With HSE06, we obtain for TiNb2RuN2 (titanium niobium ruthenium nitride) in Imm2 (on the lattice of TiMo2RuN2) a calculated VBM–CBM gap of 0.0 eV.
With LDA, we obtain for CaMnCr4Se8 in F-43m (+0.5% uniaxial strain along [111]) a largest atomic spin magnetic moment of 4.652 μB.